First-principles data

rhombohedral aluminium chloride (AlCl3) [R-3], 2D sheet, 4-layer slab; HSE06+D3; calculated bandgap energy 7.00 eV
SrCuO2 [Cmcm], Nb substituting for Cu, 1 in 8; r²SCAN+SOC (remark: doubtful: it includes the strain energy of another functional's geometry); energy of substitution -3.80 eV